First-principles data

PBE0-D3(BJ)//ωB97X-D3(BJ) gives the gas-phase dissociation Ru(CO)4(NCMe) → Ru(CO)4 + MeCN (NCMe: acetonitrile) (remark: not checked against measurements) a bond cleavage energy at 0 K of 0.88 eV.
r2SCAN meta-GGA predicts that an O atom (neighbours Zn at 1.90 Å (which has 3 O), Zn at 1.96 Å (4 O), Zn at 2.07 Å (4 O), In at 2.23 Å (6 O); 2.18 Å from the defect) at an O vacancy (charge +1; the missing O was bonded to 1 In and 3 Zn; nearest metals Zn at 1.9 Å, Zn at 2.0 Å, Zn at 2.1 Å, In at 2.2 Å and Zn at 3.1 Å) in amorphous In-Zn-O with In:Zn = 1:3 (remark: a learned potential made the glass; it may ionize in a larger cell; this form is never the stable one in HSE06) has a site-projected s spin magnetisation (PAW sphere) of 0.004 electrons and a p-orbital spin population in the atom's PAW sphere of 0.050 electrons.
B2GP-PLYP-D3(BJ)//ωB97X-D3(BJ) predicts that the ionizing electron–SnH3(SiH3) collision in the gas phase that yields the SnH3 cation, a neutral SiH3 fragment and 2 free electrons (remark: not checked against measurements) has a 0 K thermochemical threshold energy of 10.42 eV.
r2SCAN meta-GGA gives the intrinsic-type stacking fault on the (111) plane of cubic boron nitride (BN) in F-43m (compressed by 3% perpendicular to the plane, with the work term for that constant stress included, periodic images 47 Å apart) (remark: not checked against measurements; a shift away from the gap comes only from the repetition) a computed band-gap shrinkage of -0.045 eV, a VBM shift relative to the perfect crystal of -0.010 eV and a conduction band offset relative to the perfect crystal (positive upward) of 0.036 eV.
r2SCAN meta-GGA gives the 24 Zn atoms in low-density amorphous InGaZnO4 (5.53 g/cm³) (quenched, defect-free, sample ID 4) (remark: not checked against measurements; a learned potential made the glass) a width (standard deviation) of the distribution of initial-state 1s shifts over zinc atoms of 0.38 eV, a minimum initial-state Zn 1s binding energy shift relative to the mean of -0.70 eV and an initial-state E_B,max − ⟨E_B⟩ for the Zn 1s level of these atoms of 0.68 eV.
transition-state theory on optB88-vdW//r2SCAN+rVV10 gives the reaction Mo(NtBu)2(NMe2)2 → Mo(NtBu)2(NMe2)* + NMe2* (Mo(NtBu)2(NMe2)2 = bis(tert-butylimido)bis(dimethylamido)molybdenum) at a full inhibitor layer of 3-hexyne (bound by hexyne → C6H9* + ½ H2; 3.4 per nm²), less one molecule per cell, on bare W(110) (1.48 nm² cell, gas at 10 Pa) (remark: not checked against measurements; a higher saddle may lie on the way; a product has no bond to the surface, and might desorb; other bonds change too; the inhibitors move aside, over an unknown barrier; with estimated vibrations) a lg(r_net / s⁻¹) per site, competing pathways excluded, T = 150 °C of -40.0, a lg(r_net / s⁻¹) per site, competing pathways excluded, T = 250 °C of -33.7 and a lg(r_net / s⁻¹) per site, competing pathways excluded, T = 350 °C of -29.3.
rev-vdW-DF2 predicts that an ordered monolayer of the phosphonic acid C12H27O3P (R-PO(OH)2 → RPO3* + H2, R = dodecyl) on adsorbate-free TiN(100) (packing density 4.48 molecules/nm², 2 per supercell) has a n(gauche) for the tail bonds of 0 per cell, a number of adsorbate–surface bonds averaged over the molecules of 2.5 per molecule and an average length of the bonds between the molecule's oxygen and surface titanium of 1.91 Å.
LAK on r2SCAN geometries gives an O atom (bonded to 1 In and 2 Ga at 1.83 to 2.14 Å) in amorphous InGaZnO_x (In/Ga/Zn molar ratio 3/1/1) (quenched, defect-free, sample ID 2) (remark: such values missed their lab check; a learned potential made the glass) a NQCC C_Q for ¹⁷O of 4.20 MHz.
harmonic transition-state theory on r2SCAN+rVV10//rev-vdW-DF2 gives the reaction Ni(tmeda)Cl2* + SiCl3* → Ni(tmeda)Cl* + SiCl4* on Ni/Si-terminated NiSi(111) (tmeda: tetramethylethylenediamine) (remark: the same calculation in rev-vdW-DF2 missed its lab check on barriers; the path may rise further; only an estimate, as no saddle converged) a log10(k_f/s⁻¹) at 200 °C, per site at unit coverages of 5.4, a log10(k_f/s⁻¹) at 300 °C, per site at unit coverages of 6.5, a log10(k_f/s⁻¹) at 400 °C, per site at unit coverages of 7.2 and a log10 of the reverse rate coefficient in s⁻¹ per surface site at 300 °C, for unit coverages of the reacting species of 4.7.
ωB97X-D3(BJ) predicts that the transition state of the gas-phase oxidative addition WCp2 + NH3 → WH(NH2)Cp2 (on the S = 0 spin surface) has a length of the breaking N–H bond of 1.36 Å, a MBO(N–H) for the breaking bond of 0.29, an interatomic distance R(W-N) of the incipient bond of 2.22 Å, a MBO(W···N) for the bond being formed of 0.60, an interatomic distance R(W-H) of the incipient bond of 1.79 Å and a MBO(W···H) for the bond being formed of 0.54.
transition-state theory on HSE06-D3(BJ)//r2SCAN+rVV10 predicts that the reaction [C2H5O]* + Ru(EtCp)2 → EtCp* + [C2H5O]Ru(EtCp) (Ru(EtCp)2 = bis(ethylcyclopentadienyl)ruthenium) at a full inhibitor layer of ethanol (bound by EtOH + OH* → C2H5O* + H2O; 5.6 per nm²), less one molecule per cell, on native copper oxide modeled as Cu2O(100) with 5.6 bridging OH nm⁻² (10 Pa gas pressure, 1.43 nm² cell) (remark: not checked against measurements; from a constrained structure, not a true saddle; the final products' energy is unknown; with estimated vibrations) has a lg(r_net / s⁻¹) per site, competing pathways excluded, T = 150 °C of -50.5, a lg(r_net / s⁻¹) per site, competing pathways excluded, T = 250 °C of -41.0 and a lg(r_net / s⁻¹) per site, competing pathways excluded, T = 350 °C of -34.4.
r2SCAN+rVV10 gives MgO(100), starting from the clean surface, with 5.7 O per nm² each exchanged for 2 Cl (cell area 1.41 nm²) (remark: a rebuilt layer, which a real surface needn't reach) a back-bond scission count per cell of 7.
PBE0-D3(BJ) predicts that gaseous Hf(CH2tBu)(NMe2)3 has an interatomic distance between the central hafnium atom and the carbon atom of the ligand of 2.251 Å, an interatomic distance between the central hafnium atom and the nitrogen atom of the ligand of 2.023 Å, an IAO charge on the central Hf of 1.35 e and a q_Bader(Hf), central atom of 2.38 e.
LC-ωPBE predicts that a threefold-coordinated Si with two C and one N neighbours and an unpaired dangling bond, near the nitrided SiO2/4H-SiC(11-20) interface (0.6 Å into the 4H-SiC from interface 2, total charge 0, reaction: Si• + H2O → Si-OH + H) (remark: one path at one site in one model; the bonds that change differ from those named; an end point may not be fully relaxed; the path dips below its start; the reactants have a lower arrangement; not checked against measurements) has a forward reaction barrier of 0.99 eV and a ΔE_rxn of -0.03 eV.
DLPNO-CCSD(T)/CBS//B3LYP-D4 plus ωB97M-V/SMD solvation gives the acid hydrolysis of the Si–Cl bond in SiH2(SiH3)–Cl (a cluster model of halogen-etched silicon) by H3O⁺ in aqueous solution (explicit solvation by 3 further H2O, 1 mol dm⁻³ etchant, by an associative mechanism) (remark: this method missed its lab check; probably too high, as the hydronium must stay beside the bond) a complexation free energy at 25 °C (reactant complex minus separated reactants) of 38.9 kJ/mol, a relative Gibbs energy of the intermediate adduct (25 °C, separated reactants taken as zero) of 58.2 kJ/mol, a Gibbs energy of the Si–Cl cleavage/H-transfer transition state TS2 at 25 °C relative to the reactants at infinite separation of 77.9 kJ/mol and a ΔG_PC relative to isolated reactants (T = 25 °C) of 64.5 kJ/mol.
r2SCAN meta-GGA gives V_O near the a-HfO2/a-In2O3 interface (1.3 Å into the amorphous In2O3 from interface 1, total charge 0, reaction: the O vacancy + H2 → 2 H on its cations) (remark: one path at one site in one model; only H's modes are counted; not checked against measurements) a ΔZPE of the forward barrier for H of -0.178 eV, a zero-point energy contribution to the forward reaction barrier for deuterium of -0.126 eV, a zero-point shift of the backward barrier, protium of -0.127 eV, a zero-point energy correction to the reverse barrier for deuterium of -0.090 eV, a zero-point energy correction to the reaction energy, with hydrogen of -0.051 eV and a ZPE correction to the reaction energy (D) of -0.036 eV.
RPBE on r2SCAN+rVV10 geometries gives a shorted capacitor of polar (Pca21) HfO2 (111) between Ir(111) electrodes (6 cation planes thick, fcc Ir strained to fit the film, abrupt single-domain model, polarization counted from cubic fluorite) (remark: the same calculation in r2SCAN+rVV10 missed its lab check; includes any change in the interface's bonding) a change in the interfacial barrier E_C − E_F on ferroelectric switching (P away from minus toward the electrode) of -0.13 eV.
B2GP-PLYP-D3(BJ)//ωB97X-D3(BJ) predicts that the loss of S⁻ from PS2 on gas-phase electron attachment to leave neutral PS (remark: not checked against measurements) has a 0 K thermochemical threshold energy of 1.15 eV.
DD-r2SCAN predicts that Mo on Al's site in wurtzite AlN in P63mc (in its lowest form at each charge) (remark: not checked against measurements) has a relaxation volume for q = -1, E_F at the VBM of 9.6 Å^3, a trace of the relaxation volume tensor for q = -1, E_F at the CBM of 2.6 Å^3, a linear strain dependence of the formation energy under in-plane biaxial tension on (001), defect charge -1, Fermi level pinned at the valence band edge of -356 meV/%, a strain derivative of the defect formation energy for uniaxial stress along [100] (tensile strain positive), charge state -1, E_F at the VBM, minimum over defect orientations of -145 meV/% and an upper limit over orientations of the formation energy vs. tensile strain slope, uniaxial stress along [100], charge -1, Fermi energy at the valence band edge of -118 meV/%.
DD-r2SCAN + one-dimensional multiphonon theory with HSE06 coupling predicts that a substitutional rhodium impurity at the aluminum site (Rh_Al) in alpha-aluminum oxide (total magnetic moment 2 μB for q = +2 and 1 μB for q = +1) (remark: from an extrapolated curve; depends on where the coupling is taken; such values missed their lab check badly, and real capture can be far faster) has a direct nonradiative multiphonon hole capture cross section at room temperature, initial charge state +1 of 3.1e-19 cm².
r2SCAN meta-GGA gives Zn-Zr co-doped wurtzite AlN with 16.7% Zn and 16.7% Zr on the cation sites ((0001) film, +1% biaxial strain, one Al32Zn8Zr8N48 SQS, single-domain) (remark: not checked against measurements) an e33 of 2.29 C/m2, an e31 of -0.58 C/m2, an e15 of -0.23 C/m2 and a piezoelectric modulus e31,f of a laterally clamped film of -1.69 C/m2.
harmonic transition-state theory on optB88-vdW//rev-vdW-DF2 predicts that the surface reaction RuF5* + AlH2* ⟶ RuF4* + AlH2F* on the Al-terminated RuAl(100) slab (remark: the same calculation in rev-vdW-DF2 missed its lab check on barriers) has a log10(k_f/s⁻¹) at 200 °C, per site at unit coverages of 4.3, a log10(k_f/s⁻¹) at 300 °C, per site at unit coverages of 5.9, a log10(k_f/s⁻¹) at 400 °C, per site at unit coverages of 7.1 and a log10 of the reverse rate coefficient in s⁻¹ per surface site at 300 °C, for unit coverages of the reacting species of -13.0.
harmonic transition-state theory on RPBE//rev-vdW-DF2 gives the reaction Mo(C6H6)* → Mo(cyclo[CCHCHCHCHCH])* + H* on Mo(110) a lg(k_fwd/s⁻¹) at 200 °C of 4.9, a lg(k_fwd/s⁻¹) at 300 °C of 6.4, a lg(k_fwd/s⁻¹) at 400 °C of 7.5 and a log10 of the reverse rate coefficient in s⁻¹ per surface site at 300 °C, for unit coverages of the reacting species of 2.4.
B2GP-PLYP-D3(BJ)//ωB97X-D3(BJ) gives the gas-phase dissociative ionization e⁻ + AlCl3(py) → AlCl3⁺ + pyridine + 2 e⁻ (py: pyridine) (remark: not checked against measurements) a 0 K thermochemical threshold energy of 13.19 eV.